Computed values

BEEF-vdW predicts that Ni substituting for Co in Co2ZnGe (space group P4/mmm) (1 in 16) (remark: doubtful: the cells may be in different spin or electronic states, so their differences needn't come from the stated change) has a mean density of states in a window of roughly ±0.4 eV centred on EF of 0.597 states/eV per atom.
r2SCAN gives the (100) surface of Zr4PtZn (space group C2/m) (21.7 Å film) a mean density of states in a window of roughly ±0.2 eV centred on EF of 0.939 states/eV per atom.
r2SCAN predicts that the (1 1 0) WCrB2 surface (space group I41md) (5.3 Å film) has a calculated VBM–CBM gap of 0.0 eV.
r2SCAN predicts that a Hf_Sc center (site 4 of 4) in YSc4AlN6 (space group Pm) (1 in 16) (remark: doubtful: the cells may differ in a second way, such as a distortion that only some of them made, so their differences needn't come from the stated change) has an energy of substitution of -0.3 eV.
HSEsol gives the (1 0 0) KAgSe surface (space group P4/nmm) (13.3 Å film) (remark: doubtful: it includes the strain energy of another functional's geometry) a γ_surf of 0.4 J m⁻².
SevenNet-0 (machine-learned potential) gives CrWCo10 (space group Cm) a Voigt–Reuss–Hill shear modulus of 58.82 GPa, a Hill-averaged Young's modulus of 158.4 GPa, a maximum phonon frequency at Γ (simulation cell) of 278.8 1/cm, an alloy formation enthalpy from the Amm2 parent compounds CrCo5 and WCo5 of 7.397 meV atom⁻¹, a ν (Hill average) of 0.346 and a longitudinal sound velocity vl (polycrystalline) of 4.949 km/s.
HSE06 predicts that a neutral C_i center in PdCu (space group R-3m) (32-atom cell) has a mean density of states in a window of roughly ±0.4 eV centred on EF of 0.296 states/eV per atom.
r2SCAN predicts that a Sb_S center (site 3 of 3) in wurtz-stannite Cu2HgSiS4 (1 in 16) has an energy of substitution of 2.1 eV.
MACE-MPA-0 (machine-learned potential) predicts that the (1 0 0) BaEu2NiO5 surface (space group Immm) (3.8 Å film) has a γ_surf of 1.0 J m⁻².
LDA gives Mn3FeIr12 (space group Im-3m) a net magnetic moment μ of 0.4 μB/atom.
PBEsol gives the (10-10) facet of MgS (magnesium monosulfide) (space group P63mc) (3.5 Å film) a valence band maximum below the vacuum level of 4.8 eV.
HSE06 gives the (11-20) surface of CoPtGe4 (space group R-3m) (6.1 Å film) a calculated VBM–CBM gap of 0.0 eV.
PBEsol predicts that LaYSb (space group P4/nmm) has a calculated VBM–CBM gap of 0.0 eV.
MACE-MPA-0 (machine-learned potential) predicts that Cu2ZnIn2Se2S3 (space group Cm) has a Voigt–Reuss–Hill shear modulus of 22.37 GPa, a Hill-averaged Young's modulus of 59.67 GPa, a maximum phonon frequency at Γ (simulation cell) of 304.4 1/cm, an alloy formation enthalpy from the Cm parent compounds Cu2ZnIn2Se5 and Cu2ZnIn2S5 of 6.142 meV atom⁻¹, a ν (Hill average) of 0.334 and a longitudinal sound velocity vl (polycrystalline) of 4.276 km/s.
PBEsol predicts that a (0001) film of TiZn3 (about 8 Å thick, with Cd for the outermost Zn) has an average nearest-neighbour interatomic distance of 2.658 Å, a geometric thickness (center to center of the outermost atoms) of 7.291 Å and a minimum distance d_min from a substitution site to any atom in the rest of the slab of 2.841 Å.
HSE06 predicts that the (0 0 1) facet of TaAs2 (tantalum diarsenide) (space group I4/mmm) (8.5 Å film) (remark: doubtful: it includes the strain energy of another functional's geometry) has a γ_surf of 0.6 J m⁻².